Computed values

ScCuIn2 in I4/mmm / r2SCAN / shear modulus: 44 GPa / Young's modulus: 111 GPa
C49 ZrSi$_{2}$ / r2SCAN / shear modulus: 101 GPa / Young's modulus: 241 GPa; vs expt.: Young's modulus 262.82 GPa (293 K)
Sc$_{3}$RhSi$_{3}$ in Pnma / PBEsol / shear modulus: 80 GPa / Young's modulus: 199 GPa
SrSbO$_{2}$Cl in Cmcm / r2SCAN+rVV10 / shear modulus: 31 GPa / Young's modulus: 80 GPa
SmIrSb in Pnma / r2SCAN / shear modulus: 53 GPa / Young's modulus: 141 GPa
Fe$_{3}$CoGa in Cm / r2SCAN / shear modulus: 79 GPa / Young's modulus: 204 GPa
PbZrO$_{4}$ in Cmmm / r2SCAN+rVV10 / shear modulus: 74 GPa / Young's modulus: 196 GPa
Hf2CS MAX phase in P63/mmc / r2SCAN / shear modulus: 132 GPa / Young's modulus: 320 GPa
TaMo$_{2}$C$_{2}$ in R-3m / r2SCAN / shear modulus: 115 GPa / Young's modulus: 305 GPa
Ba$_{3}$Ag$_{8}$ in C2/m / r2SCAN / shear modulus: 15 GPa / Young's modulus: 40 GPa
ScV$_{2}$Al$_{4}$ in I4/mmm / r2SCAN / shear modulus: 89 GPa / Young's modulus: 209 GPa
GdTiSbO$_{6}$ in P312 / r2SCAN+U / shear modulus: 71 GPa / Young's modulus: 185 GPa